Simulation summary

Co1 Mn1 (Pnma) by MACE-MPA-0 (machine-learned potential) -> bulk modulus B_0 133 GPa
Sc5Bi4Se (I4/m) by PET-OMAD-S (machine-learned potential) -> bulk modulus B_0 66 GPa
C2 Cs1 Pd1 Rb1 (P3m1) by PET-OMat-S (machine-learned potential) -> bulk modulus B_0 30 GPa
Al2 Mn1 V1 (P4/mmm) by DFT-PBEsol -> bulk modulus B_0 141 GPa
C1 Cr2 Sr4 (I4_1/amd) by SevenNet-l3i5 (machine-learned potential) (remark: not the ground state) -> bulk modulus B_0 22 GPa
Co5Ni2Si2Ge2 (P3m1) by PET-OMat-S (machine-learned potential) -> bulk modulus B_0 174 GPa
Co1 F6 Sn1 (R-3) by DFT-PBEsol -> bulk modulus B_0 24 GPa
wurtzite CdS (P6_3mc) by DFT (r2SCAN) -> bulk modulus B_0 61 GPa [experiment: bulk modulus = 60.7 GPa (greenockite, single crystal, 298 K, adiabatic, constant electric field)]
Ir1 Rh1 W6 (Pm-3) by hybrid DFT (HSE06) -> bulk modulus B_0 335 GPa
Al4 Ir1 Rh3 (P4/mmm) by SevenNet-0 (machine-learned potential) -> bulk modulus B_0 211 GPa
Ag1 Al3 Pr1 (I4mm) by PET-OMat-S (machine-learned potential) -> bulk modulus B_0 77 GPa
Cd1 Pb3 Sn1 Te5 (R3m) by PET-OMAD-S (machine-learned potential) -> bulk modulus B_0 42 GPa
Cu2 S4 Si1 (I-42m) by MACE-MPA-0 (machine-learned potential) (remark: doubtful: it relaxed to a cell whose proportions differ from the given one's by over 8%) -> bulk modulus B_0 40 GPa
Ir1 Mo3 N1 (Pm-3m) by DFT-PBEsol -> bulk modulus B_0 326 GPa
Ag1 Au1 Ni1 Sn2 (P3m1) by PET-OMat-S (machine-learned potential) -> bulk modulus B_0 84 GPa
Al3 Mo4 (Fmmm) by EAM (force field) (remark: doubtful: it relaxed to a cell whose proportions differ from the given one's by over 8%) -> bulk modulus B_0 107 GPa
Cr2 Ge2 Th1 (I4/mmm) by MACE-MPA-0 (machine-learned potential) -> bulk modulus B_0 106 GPa
Bi2 Cu2 Sb1 Sn1 (Cm), lattice parameters set to SnAu2SbBi2 values by DFT-PBEsol -> bulk modulus B_0 30 GPa
C1 Lu5 Se4 (I4/m) by DFT (r2SCAN) -> bulk modulus B_0 89 GPa
P2 Se3 (P-3m1) by MACE-MPA-0+D3(BJ) (machine-learned potential) -> bulk modulus B_0 46 GPa
Cr1 Cs1 O2 (Fd-3m) by MACE-MPA-0 (machine-learned potential) -> bulk modulus B_0 69 GPa
Al5 Rh2 Ta1 (I4/mmm) by PET-OMat-S (machine-learned potential) -> bulk modulus B_0 142 GPa
Cu1 Rh8 (I4/mmm) by GFN1-xTB (tight binding) -> bulk modulus B_0 177 GPa
Li3VTe4 (P-43m) by PET-OMAD-S (machine-learned potential) -> bulk modulus B_0 7 GPa